[DFT-HSE06] Hf5MoN6 (P-62m), (10-10) surface, 4.6 Å film: theoretical band gap = 0.00 eV
[rVV10] ZrAlNb₂C₃ (#8): theoretical band gap = 0.00 eV
[DFT-r2SCAN] Pt₄Sn₃GeSe₄ (#1): theoretical band gap = 0.35 eV
[HISS] CrAsTe(001) surface (#198), 6.3 Å thin film (remark: doubtful: the k-points may have missed a band edge, or a crossing of bands): theoretical band gap = 0.89 eV
[DFT-HSE06] Ti₃TaGa₂C₂(112̄0) surface (#156), 7.6 Å thin film: theoretical band gap = 0.00 eV
[DFT-HSE06] Ta₃Cr, (110) film, roughly 9 angstroms thick: theoretical band gap = 0.00 eV
[DFT-PBEsol] Sr₂MgIn₂(100) surface (#127), 7.9 Å thin film: theoretical band gap = 0.00 eV
[DFT-r2SCAN] antiperovskite Na₃TeH: theoretical band gap = 3.39 eV
[DFT-PBEsol] YTi2Rh2 (I4/mmm), (100) surface, 8.4 Å film: theoretical band gap = 0.00 eV
[DFT-PBEsol] Sr₄CaTe₅(110) surface (#139), 6.6 Å thin film: theoretical band gap = 1.94 eV
[DFT-r2SCAN] Sc3MnC3 (Cmcm), (001) surface, 4.7 Å film: theoretical band gap = 0.00 eV
[HISS+SOC] Mo₅S₃Se₇ (#8), sheet, number of layers: 2: theoretical band gap = 1.71 eV